Simulation summary

GeS2 [P3121], +1.5% biaxial strain in the (0001) plane, other dimensions held | r²SCAN | ΔE vs. the undeformed cell: 2.172 meV per atom | average in-plane stress (σ_xx + σ_yy)/2 (tensile > 0): 0.960 GPa